When Al on Mg's site next to B on Mg's site in MgO [Fm-3m] (charge +1, spin 1/2, about Cs symmetry, nucleus: O with 6 Mg at 2.09 to 2.12 Å, 2.99 Å from the atom with the most spin) is calculated with HSE06 hybrid DFT, the ¹⁷O principal hyperfine coupling constant (smallest in magnitude) is -7.30 MHz, the intermediate-magnitude principal value of the ¹⁷O hyperfine tensor is -7.31 MHz, the principal component of A(¹⁷O) with the largest absolute value is -8.37 MHz and the core-polarisation term of the isotropic ¹⁷O HFCC is -0.16 MHz.
We ran HSE06 hybrid DFT on a fluorine-on-oxygen substitution adjacent to a phosphorus-on-silicon substitution (F_O–P_Si) in zircon-type HfSiO4 (charge -1, spin 1/2, about C1 symmetry, nucleus: O with 1 Si at 1.66 Å and 2 Hf at 2.11 to 2.12 Å, 2.71 Å from the atom with the most spin) (remark: this charge is never the stable one) and found that its ¹⁷O principal hyperfine coupling constant (smallest in magnitude) is -13.4 MHz, its intermediate-magnitude principal value of the ¹⁷O hyperfine tensor is -13.6 MHz, its principal component of A(¹⁷O) with the largest absolute value is -19.0 MHz and its core-polarisation term of the isotropic ¹⁷O HFCC is 1.03 MHz.
We ran HSE06 hybrid DFT on a magnesium-on-aluminum substitution adjacent to a hydrogen interstitial defect (Mg_Al–H_i) in theta-Al2O3 [C2/m] (charge -1, spin 1/2, on the Al site with 6 O at a mean 1.93 Å, about C1 symmetry, nucleus: O with 3 Al at 1.76 to 1.82 Å, 2.52 Å from the atom with the most spin) (remark: this charge is never the stable one) and found that its ¹⁷O principal hyperfine coupling constant (smallest in magnitude) is -32.1 MHz, its intermediate-magnitude principal value of the ¹⁷O hyperfine tensor is -32.2 MHz, its principal component of A(¹⁷O) with the largest absolute value is -52.6 MHz and its core-polarisation term of the isotropic ¹⁷O HFCC is 4.73 MHz.
When Ge on Y's site next to interstitial H in cubic Y2O3 [Ia-3] (charge -1, spin 1/2, on the Y site with 6 O at a mean 2.28 Å, about C1 symmetry, nucleus: O with 1 Ge at 1.92 Å and 3 Y at 2.23 to 2.39 Å, 1.92 Å from the atom with the most spin) is calculated with HSE06 hybrid DFT (remark: this charge is never the stable one), the ¹⁷O principal hyperfine coupling constant (smallest in magnitude) is 4.33 MHz, the intermediate-magnitude principal value of the ¹⁷O hyperfine tensor is 5.14 MHz, the principal component of A(¹⁷O) with the largest absolute value is -18.8 MHz and the core-polarisation term of the isotropic ¹⁷O HFCC is 5.84 MHz.
We ran HSE06 hybrid DFT on Au on Ga's site in β-Ga2O3 [C2/m] (charge +1, spin 1/2, on the Ga site with 6 O at a mean 2.00 Å, about C1 symmetry, nucleus: O with 3 Ga at 1.87 to 2.05 Å and 1 Au at 2.25 Å, 2.25 Å from the atom with the most spin) and found that its ¹⁷O principal hyperfine coupling constant (smallest in magnitude) is -43.6 MHz, its intermediate-magnitude principal value of the ¹⁷O hyperfine tensor is -43.8 MHz, its principal component of A(¹⁷O) with the largest absolute value is -141 MHz and its core-polarisation term of the isotropic ¹⁷O HFCC is 27.4 MHz.
When an aluminum-on-hafnium substitution adjacent to an oxygen vacancy defect (Al_Hf–Vac_O) in polar orthorhombic HfO2 [Pca21] (charge +2, spin 1/2, on the O site with 4 Hf at a mean 2.18 Å, about C1 symmetry, nucleus: O with 3 Hf at 2.05 to 2.25 Å, 2.62 Å from the atom with the most spin) is calculated with HSE06 hybrid DFT (remark: the electron may be partly the host's own), the ¹⁷O principal hyperfine coupling constant (smallest in magnitude) is -4.33 MHz, the intermediate-magnitude principal value of the ¹⁷O hyperfine tensor is -4.60 MHz, the principal component of A(¹⁷O) with the largest absolute value is -36.7 MHz and the core-polarisation term of the isotropic ¹⁷O HFCC is 8.96 MHz.
When a tungsten-on-hafnium substitution adjacent to the oxygen self-interstitial (W_Hf–O_i) in ordered Hf0.5Zr0.5O2 [Pc] (polar orthorhombic phase, Hf and Zr in alternate (001) planes, charge -2, spin 1, about C1 symmetry, nucleus: O with 3 Zr at 2.07 to 2.87 Å, 1 Hf at 2.08 Å and 2 O at 2.29 to 2.37 Å, part of the defect, 3.17 Å from the atom with the most spin) is calculated with HSE06 hybrid DFT, the ¹⁷O principal hyperfine coupling constant (smallest in magnitude) is 0.21 MHz, the intermediate-magnitude principal value of the ¹⁷O hyperfine tensor is -0.33 MHz, the principal component of A(¹⁷O) with the largest absolute value is 0.69 MHz and the core-polarisation term of the isotropic ¹⁷O HFCC is 0.12 MHz.
We ran HSE06 hybrid DFT on Ag on Zn's site next to Li on Zn's site in wurtzite ZnO [P63mc] (charge 0, spin 1, about Cs symmetry, nucleus: O with 3 Zn at 2.01 to 2.02 Å and 1 Ag at 2.10 Å, 2.1 Å from the atom with the most spin) and found that its ¹⁷O principal hyperfine coupling constant (smallest in magnitude) is 4.52 MHz, its intermediate-magnitude principal value of the ¹⁷O hyperfine tensor is 8.41 MHz, its principal component of A(¹⁷O) with the largest absolute value is -86.9 MHz and its core-polarisation term of the isotropic ¹⁷O HFCC is 28.5 MHz.